First-principles data

* BaNb2O6 (C2/m), neutral Ba interstitial, 27-atom cell, from the pure elements: MACE-MPA-0 (machine-learned potential) (remark: doubtful) defect formation energy 0.35 eV
* monoclinic Ti4NbAl5 (Cm), neutral vacancy on the aluminum sublattice (V_Al) (next to 5 Al and 7 Ti), 30-atom cell, chemical potentials of the pure elements: HSE (remark: doubtful: it includes the strain energy of another functional's geometry) defect formation energy 2.83 eV
* tetragonal Ti2FeIr (P4/mmm), neutral vacancy on the titanium sublattice (V_Ti), 32-atom cell, chemical potentials of the pure elements: r²SCAN (remark: doubtful) defect formation energy 3.17 eV
* Zr2TaSe6, neutral tantalum-on-zirconium antisite defect (Ta_Zr) in a sheet, 36-atom cell, chemical potentials of the pure elements: r²SCAN defect formation energy 2.03 eV
* tetragonal Hf4SnGe (P4/mcc), neutral hydrogen at an interstitial site (H_i), 24-atom cell, chemical potentials of the pure elements: PET-MAD-S 1.6 (machine-learned potential) defect formation energy -0.59 eV
* tetragonal MgZrGa2 (P4/mmm), neutral magnesium-on-gallium antisite defect (Mg_Ga), 32-atom cell, chemical potentials of the pure elements: GGA-PBEsol defect formation energy 0.75 eV
* trigonal RuCu8Al3 (P3m1), neutral ruthenium-on-copper antisite defect (Ru_Cu) (site 1 of 8), 36-atom cell, chemical potentials of the pure elements: GGA-PBEsol (remark: doubtful) defect formation energy 0.26 eV
* Ta3Nb2CrC6 (P3m1), neutral Cr-on-Ta antisite (site 2 of 3), 48-atom cell, from the pure elements: mBEEF (remark: doubtful: it includes the strain energy of another functional's geometry) defect formation energy 1.71 eV